Calculated properties

Task: estimate the r2SCAN+rVV10 result for cubic Mo(110) on a rhombohedral Al2O3(0001) substrate, coincidence cell 3 (remark: this method failed a lab check: work of separation).
Answer: ideal work of separation (W_sep) 1.45 J m⁻²

Task: estimate the r2SCAN+rVV10 result for R-3m SrCN2(01-12) on I-42d CuInS2(110).
Answer: ideal work of separation (W_sep) 0.933 J m⁻², minimum interfacial distance 2.17 Å and dipole potential step across the interface -2.28 eV

Q: What does r2SCAN+rVV10 give for Fm-3m PbF2(110) on F-43m CdSe(110)?
A: The ideal work of separation (W_sep) is 0.633 J m⁻², the minimum interfacial distance is 2.24 Å and the dipole potential step across the interface is -0.931 eV.

Task: estimate the r2SCAN+rVV10 result for orthorhombic Hf3AlN(001) on a hexagonal GaN(0001)A substrate, coincidence cell 3.
Answer: minimum interfacial distance 1.99 Å and dipole potential step across the interface -1.19 eV

Task: estimate the r2SCAN+rVV10 result for hexagonal Sr(10-11) on a tetragonal Mo5Si3(110) substrate.
Answer: ideal work of separation (W_sep) 2.06 J m⁻², minimum interfacial distance 2.90 Å and contact potential difference Φ(film) − Φ(substrate) -2.30 eV

Task: estimate the r2SCAN+rVV10 result for Ru(0001) deposited on Ta2C(01−11) (anti-CdI2 structure).
Answer: separation work 4.96 J m⁻², adhesion energy W_ad (capped at twice the metal's surface energy) 4.96 J m⁻², contact angle 58.0 deg and vertical distance across the interface 2.09 Å

Q: What does r2SCAN+rVV10 with HSE06 band edges give for R3m MoS2(0001) on R-3c AlF3(0001)?
A: The band offset VBM(film) − VBM(substrate) is 8.68 eV and the band offset CBM(film) − CBM(substrate) is -0.651 eV.

Task: estimate the r2SCAN+rVV10 result for cubic Mo(110) on a cubic ZnAl2O4(110) substrate (remark: this method failed a lab check: work of separation).
Answer: ideal work of separation (W_sep) 2.10 J m⁻²

Task: estimate the r2SCAN+rVV10 with HSE06 band edges result for TiN(001) deposited on MgAl2O4(001) (spinel structure).
Answer: electron barrier height 2.07 eV

Q: What does DFT (r2SCAN) give for HfZrSi (Fmmm, no. 69)?
A: The density is 8.70 g/cm^3, the energy relative to competing phases is 3 meV/atom, the cohesive energy is 6.38 eV per atom and the DOS at E_F is 0.43 per eV per atom.

Task: estimate the r2SCAN+rVV10 with HSE06 band edges result for P42/mnm TiO2(110) on P63/mmc InGaO3(0001).
Answer: band offset VBM(film) − VBM(substrate) 0.603 eV and band offset CBM(film) − CBM(substrate) 0.681 eV

Task: estimate the r2SCAN+rVV10 result for Pm-3m KZnF3(110) on Fd-3m Y2Ti2O7(110).
Answer: ideal work of separation (W_sep) 0.909 J m⁻², minimum interfacial distance 1.86 Å and dipole potential step across the interface 0.334 eV